DFT results

crystal & space group & system & method & remark & result \\
\hline
vapor-phase conversion of GeH$_2$(CH$_2$CH$_3$)$_2$ and Zn(C$_2$H$_5$)$_2$ into GeH(CH$_2$CH$_3$)$_3$ and ZnH(C$_2$H$_5$) by exchange of ligands & - & - & ωB97M-V//ωB97X-D3(BJ) & not checked against measurements & activation enthalpy at 298 K (from separated reactants, singlet path) 128.7 kJ/mol \\
wurtzite aluminum nitride & P6$_3$mc & chromium atom occupying an aluminum lattice site ($\mathrm{Cr_{Al}}$), charge q = 0, 2S = 3, n$_{def}$ = 1×10²⁰ cm⁻³ & PBEsol (partly with r2SCAN force constants) + T-matrix and Boltzmann transport & the same calculation in r2SCAN missed its lab check; leaves out scattering by the defect's spin or reorientation; from a small supercell, whose images affect the defect strongly; the force constants are rough; sensitive to a small gap between the defect's levels & lattice thermal conductivity at 300 K (perpendicular to c) 115 W/(m K); lattice thermal conductivity at 300 K (along c) 126 W/(m K) \\